According to r²SCAN+SOC, HfZr₂RuN₄ (P-6m2, no. 187) has a heat of formation of -1.08 eV/atom.